First-principles data

Formula	System	Theory	Remark	Shortest bond from adsorbate Al to surface Ti [Å]	Shortest bond from adsorbate C to surface Ti [Å]	Shortest bond from adsorbate H to surface Ti [Å]	Al-C bond length within the adsorbate [Å]	Longest C-H bond length within the adsorbate [Å]	Al-H bond length within the adsorbate [Å]
adsorbed AlH(CH3) on the Al-terminated γ-phase TiAl(110) slab with a preadsorbed Ti coverage of 19.0 nm⁻²	1.37 nm² cell	rev-vdW-DF2	the surface itself rearranges; the layer rearranges into a lower form than its reference; an adsorbed state may be short-lived	2.67	2.46	1.94	2.17	1.13	1.96